Q: What does r²SCAN+rVV10 give for Rh(111) on C-ended WC(0001) (tungsten carbide structure) (remark: this method failed its lab check)?
A: The interfacial work of separation is 5.83 J/m^2, the effective work of adhesion min(W_sep, 2γ_metal) is 5.34 J/m^2 and the contact angle θ is 0 deg.

Task: estimate the r²SCAN+rVV10 result for a film of Nb3Pt(100) (Pm-3n) on W(100) (Pm-3n).
Answer: interfacial work of separation 6.75 J/m^2, shortest nearest-neighbor distance across the interface 2.56 Å and Φ(Nb3Pt) − Φ(W) -1.37 eV

Q: What does r²SCAN+rVV10 give for a film of AlAs(110) (F-43m) on CdCN2(11-20) (R-3m)?
A: The interfacial work of separation is 1.37 J/m^2, the shortest nearest-neighbor distance across the interface is 1.91 Å and the interface dipole Δ is 1.46 eV.

Q: What does r²SCAN+rVV10 give for a film of Ru2Si(100) (Pnma) on Co(10-10) (P63/mmc)?
A: The interfacial work of separation is 4.83 J/m^2, the shortest nearest-neighbor distance across the interface is 2.39 Å and the Φ(Ru2Si) − Φ(Co) is 0.03 eV.